[a mean-field microkinetic model on r²SCAN+rVV10//rev-vdW-DF2 (worse than guessing on published processes)] thermal ALD of Ir on Ir(111) from Ir(MeCp)(chd), then N2H4, doses: 10 Pa for 2 s then 100 Pa for 10 s, with 5 s purges, chd: 1,3-cyclohexadiene (remark: this model missed its lab check; the model has no sink for the precursor's carbon, so any that stays limits growth; no growth of Ir; that may be false, as this functional puts deposition too far uphill): net number of Ir atoms deposited per unit area per cycle at 300 °C = 0.00 atoms/nm²
[a mean-field microkinetic model on r²SCAN+rVV10//rev-vdW-DF2 (worse than guessing on published processes)] thermal ALD of IrSi on Si-terminated IrSi(011) (axes b < a < c) from Ir(acac)3, then Si3H8, doses: 10 Pa for 2 s then 100 Pa for 10 s, with 5 s purges, acac: acetylacetonate (remark: this model missed its lab check; growth from the precursor alone may be false; the model has no sink for the precursor's carbon, so any that stays limits growth; unlimited, CVD-like growth from an endless supply of gas, off the film's composition, with solid C favoured): net number of Ir atoms deposited per unit area per cycle at 400 °C = 4.5 atoms/nm², net number of Si atoms deposited per unit area per cycle at 400 °C = 7.4 atoms/nm²